Calculated properties

Q: What does DFT-PBEsol give for an interstitial iron atom in Ti5HfC4 (space group C2/m)?
A: The binding energy of one added Fe atom is -1.58 eV, the volume that one added Fe atom takes up is 7.5 Å³ and the change of the cell's net moment with one Fe atom added is 0.00 μB.

Task: estimate the DFT-r2SCAN result for interstitial Fe in MgMo2O7 (space group P21/c).
Answer: binding energy of one added Fe atom -1.67 eV, volume that one added Fe atom takes up 5.2 Å³ and change of the cell's net moment with one Fe atom added 2 μB

Task: estimate the DFT (LDA) result for an interstitial iron atom in Zr6O2N (space group Pnnm).
Answer: binding energy of one added Fe atom -1.85 eV, volume that one added Fe atom takes up 12.7 Å³ and change of the cell's net moment with one Fe atom added 0.00 μB

Task: estimate the DFT-r2SCAN result for an interstitial iron atom in Sn5Sr3 (space group Cmcm) (remark: with the framework broken).
Answer: binding energy of one added Fe atom -1.94 eV

Q: What does DFT-r2SCAN give for an interstitial iron atom in tetragonal CdP2 (remark: with the framework broken)?
A: The binding energy of one added Fe atom is -1.95 eV.

Task: estimate the DFT-r2SCAN result for an interstitial iron atom in Hf7As4 (space group C2/m).
Answer: binding energy of one added Fe atom -1.00 eV, volume that one added Fe atom takes up 9.9 Å³ and change of the cell's net moment with one Fe atom added -3.3 μB

Task: estimate the DFT-r2SCAN result for an interstitial iron atom in β-Ga2Se3 (remark: may include the filling of a band).
Answer: binding energy of one added Fe atom -1.79 eV

Task: estimate the r2SCAN+rVV10 result for an interstitial iron atom in Mg3Te2Se (space group Cc).
Answer: binding energy of one added Fe atom -3.30 eV, volume that one added Fe atom takes up 2.2 Å³ and change of the cell's net moment with one Fe atom added 2 μB